Calculated properties

rVV10 run on ZrSn3Se8 [P2/m], sheet, 1 ML finished: electron affinity = 6.1 eV
HISS run on SrBi2O6 [P63/mcm], (10-11) surface plane, film 8.8 angstroms in thickness finished: electron affinity = 6.0 eV
r2SCAN+D3(BJ)-ATM run on Ga4NP2Sb [P3m1], (11-20) surface, 9.5 Å film finished: electron affinity = 3.8 eV
DFT-PBEsol run on RaSrCdSb2 [Cmc21], (110) surface plane, film 9.4 angstroms in thickness finished: electron affinity = 2.2 eV
SG4 run on Rb2NaRhCl6 [P-3m1], (11-20) surface plane, film 10.4 angstroms in thickness finished: electron affinity = 4.0 eV
HSEsol run on ZnO [Pbca], (100) surface plane, film 8.2 angstroms in thickness finished: electron affinity = 3.7 eV; vs experimental value: ZnO (P63mc): electron affinity 4.3 eV (n-type)
DFT-HSE06 run on HgSbP [P3m1], (11-20) surface plane, film 3.8 angstroms in thickness finished: electron affinity = 3.9 eV
DFT-HSE06 run on Cu3O2F2 [P21/c], (010) surface plane, film 6.0 angstroms in thickness finished: electron affinity = 4.1 eV
DFT (LDA) run on Al3PAs2 [C2], (100) surface plane, film 5.9 angstroms in thickness finished: electron affinity = 5.3 eV
DFT-HSE06 run on LaBiO2Se [P21/m], (010) surface plane, film 8.1 angstroms in thickness finished: electron affinity = 1.7 eV
DFT-HSE06 run on SrS3, (100) film, about 13 Å thick, with tellurium in place of the outermost sulfur finished: electron affinity = 3.6 eV
DFT-HSE06 run on CdHg3Te4 [R3m], (11-20) surface, 9.2 Å film (remark: doubtful: the cells may differ in a second way, such as a distortion that only some of them made, so their differences needn't come from the stated change) finished: electron affinity = 4.0 eV
DFT-PBEsol run on Cd4AsSe2I [I-42m], (100) surface plane, film 12.4 angstroms in thickness finished: electron affinity = 4.1 eV
vdW-DF-cx run on InGaS2 [P63mc], sheet, number of layers: 2 (remark: doubtful) finished: electron affinity = 4.7 eV
DFT (LDA) run on Cd3Zn2S5 [C2], (100) surface, 8.9 Å film finished: electron affinity = 4.8 eV
HSE06+D3 run on MgGa2Te4 [R-3m], sheet, 1 ML finished: electron affinity = 4.0 eV